Calculated properties

PbHgSeTe (R3m); SevenNet-0 (machine-learned potential) (remark: without LO-TO splitting); highest phonon wavenumber at q = 0 (without LO–TO splitting) 132 cm⁻¹